Formula  System  Method  Remark  Standard deviation of the whole ESR pattern from In, Ga and H hyperfine splittings [mT]  Standard deviation of the whole ESR pattern from In, Ga and H hyperfine splittings (without the nucleus that adds most) [mT]  Participation ratio of the spin (as a share of a cell of about 170 atoms)
amorphous InGaZnO4  O vacancy (charge +1; the missing O was bonded to 3 In and 1 Ga; nearest metals In at 2.0 Å, In at 2.1 Å, In at 2.4 Å, Ga at 2.4 Å and Ga at 2.9 Å)  HSE06 on r²SCAN geometries  not checked against measurements; a learned potential made the glass; this form is never the stable one in HSE06  474.1  42.5  0.034